PBEsol gives Si: silicon with 1 B and 1 P added, and 4 Si removed, structure f54c82 an energy relative to the starting structure of -0.51 eV.